First-principles data

r²SCAN run on Zr3CoNi2Al3 (space group P-62m, No. 189) finished: nearest neighbours (Co–Al) = 2.44 Å, nearest neighbours (Ni–Al) = 2.61 Å, nearest neighbours (Zr–Ni) = 2.72 Å
r2SCAN+rVV10 run on C17H16N2S3 (space group P-1, No. 2) finished: distance to the next valence band = 0.07 eV
r²SCAN run on Pr6N3S4Br (space group Pnma, No. 62) finished: electron effective mass = 2.00 electron masses
r²SCAN run on MgIrF6 (space group P312, No. 149) finished: Neel temperature = 6.2 K, mean field temperature = 18 K, Curie Weiss temperature = -16 K, magnon bandwidth = 9.8 meV, fastest magnon speed = 6.2 km/s, slowest magnon speed = 1.2 km/s
r²SCAN run on TlAg2HgF8 (space group F222, No. 22) finished: electron mass (along c) = 5.3 m_e, electron mass (along a) = 9.2 m_e
r2SCAN+rVV10 run on C8H24Cl2S2Sb2Sn (space group P21/c) finished: mean Bader charge (Sn) = 1.76 e, mean Bader charge (C) = -0.45 e, mean Bader charge (Sb) = 1.74 e, mean Bader charge (H) = 0.07 e, mean Bader charge (S) = -0.91 e, mean Bader charge (Cl) = -0.74 e
r2SCAN+rVV10 run on K2CdCl4 (space group Pbam) finished: nearest neighbours (Cd–Cl) = 2.54 Å, nearest neighbours (K–Cl) = 3.05 Å
r²SCAN run on La4PdGa (space group C2/c, No. 15) finished: formation energy = -0.49 eV per atom